Simulation summary

r²SCAN+rVV10 gives the (111) surface plane of CuC2S2O6F6 (space group P-1) (top layer CS, then OF) a surface energy of 0.13 J/m^2. r2SCAN gives the (001) surface plane of RhScSi (space group Pnma) (top layer Sc, then Si) a surface energy of 2.00 J/m^2. r2SCAN predicts that the (10-12) surface plane of CeLi2P2 (space group P-3m1) (top layer P, then Li) has a surface energy of 0.66 J/m^2. r2SCAN predicts that the (100) surface plane of TiP2 (space group Pnma) (top layer P, then P and Ti) has a surface energy of 1.30 J/m^2. r2SCAN predicts that the (110) surface of Cu2FeSnS4 (space group P-42m) (ending in half a plane of Cu over S) has a surface energy of 0.60 J/m^2. r2SCAN gives the (011) surface of PtZn2Al6 (space group Immm) (ending in Al over Zn, Al and Al) a surface energy of 1.41 J/m^2. r2SCAN predicts that the (10-11) surface plane of C14 Mg2Sr (top layer half a layer of Mg, then Mg and Sr) has a surface energy of 0.68 J/m^2. r2SCAN predicts that the (010) surface of Ni5O4(AsO4)2 (space group C2/m) (ending in Ni2O4 over NiO4As2) has a surface energy of 1.39 J/m^2. r2SCAN predicts that the (210) surface of CaAgSb (space group Pnma) (ending in Sb over Ca) has a surface energy of 0.59 J/m^2. r2SCAN predicts that the (010) surface plane of Sn4PtPdCa2 (space group Amm2) (top layer Sn4PtPdCa2, then Sn4PtPdCa2) has a surface energy of 0.87 J/m^2. r2SCAN gives the (103) surface plane of Pd2Ni (space group I4/mmm) (top layer Pd2Ni, then Pd2Ni) a surface energy of 1.55 J/m^2. r2SCAN gives the (10-10) surface plane of Ga2Ce (space group P6/mmm) (top layer Ga, then Ce) a surface energy of 1.53 J/m^2. r2SCAN predicts that the (10-11) surface of C14 YOs2 (space group P63/mmc) (ending in half a plane of Os over YOs) has a surface energy of 2.27 J/m^2. r2SCAN predicts that the (100) surface plane of Ga2MgSc2 (space group P4/mbm) (top layer half a layer of Mg, then Ga) has a surface energy of 1.44 J/m^2. r2SCAN gives the (110) surface of Ti4TaN4 (space group I4/m) (ending in TiN over TiN and Ta) a surface energy of 2.55 J/m^2. r²SCAN+rVV10 gives the (01-1) surface plane of Nd2(C2O4)3·6H2O (space group P-1) (top layer half a layer of C2H4, then O) a surface energy of 0.79 J/m^2.